keithconnite (Pd20Te7), Pt atom occupying a Pd lattice site (site 3 of 4), 1 of 20 replaced by r²SCAN+rVV10 (remark: doubtful: it includes the strain energy of another functional's geometry) -> substitution energy 0.54 eV
ordered Cd0.375Zn0.625S0.75Te0.25 (No. 156), I atom occupying a S lattice site (site 2 of 6), 1 of 18 replaced by LDA (remark: doubtful: it includes the strain energy of another functional's geometry) -> substitution energy 1.40 eV
ordered La4Ge2.5Sn0.5 (No. 82), As atom occupying a Ge lattice site (site 1 of 2), 1 of 10 replaced by r²SCAN -> substitution energy -1.38 eV
Mg3Pb3P2TeO14 (P321), N substituting for O (site 3 of 3), 1 in 28 by r²SCAN -> substitution energy 5.05 eV
orthorhombic Se2Si, Pd atom occupying a Si lattice site, 1 of 16 replaced by r²SCAN (remark: doubtful: it includes the strain energy of another functional's geometry) -> substitution energy 2.58 eV
Al5InP3Sb3 (No. 156), Cd atom occupying an In lattice site, 1 of 4 replaced by mBEEF (remark: doubtful: it includes the strain energy of another functional's geometry) -> substitution energy -0.07 eV
cubic double perovskite AlO6Sr2Ta, Ca atom occupying a Sr lattice site, 1 of 8 replaced by LDA (remark: doubtful: it includes the strain energy of another functional's geometry) -> substitution energy 0.35 eV
rutile O2Ru, F atom occupying an O lattice site, 1 of 16 replaced by SevenNet-l3i5 (machine-learned potential) -> substitution energy -0.73 eV
Ba3V2O8 (R-3m), Na substituting for Ba (6-fold site), 1 in 6 by r²SCAN -> substitution energy 6.25 eV
CdCu2GeSSe3 (No. 1), Hg atom occupying a Cd lattice site, 1 of 5 replaced by HSE -> substitution energy 0.91 eV
CN3Zr4 (No. 2), Cl atom occupying a C lattice site, 1 of 4 replaced by PET-OMAD-S (machine-learned potential) -> substitution energy 1.43 eV
1T-Te2Zr (No. 164), Ca atom occupying a Zr lattice site, 1 of 9 replaced by r²SCAN+rVV10 -> substitution energy 0.52 eV
Nb5Se4 (No. 87), Lu atom occupying a Nb lattice site (12-fold site), 1 of 15 replaced by r²SCAN+SOC (remark: doubtful: it includes the strain energy of another functional's geometry) -> substitution energy 0.20 eV
CsCl-type InRh, Hf atom occupying a Rh lattice site, 1 of 16 replaced by LDA (remark: doubtful: it includes the strain energy of another functional's geometry) -> substitution energy 1.23 eV
Mo2S8SnV (No. 156), Sb atom occupying a Mo lattice site (site 1 of 2), 1 of 6 replaced by SOGGA (remark: doubtful: it includes the strain energy of another functional's geometry) -> substitution energy 4.38 eV
MnGa (R-3m), Cu substituting for Mn (site 1 of 3), 1 in 13 by PET-OMat-S (machine-learned potential) -> substitution energy 0.37 eV